| compound | space group | system | method | remark | mean distance from Mg to 4 Ge neighbours (for the defect's Mg, 64-site cell, one k-point) [Å] |
|---|---|---|---|---|---|
| diamond-cubic Ge | Fd-3m | Mg on a lattice site, Td-symmetric defect with net charge -2, using measured cell parameters | hybrid DFT (HSE06) | the cell may be too small | 2.488 |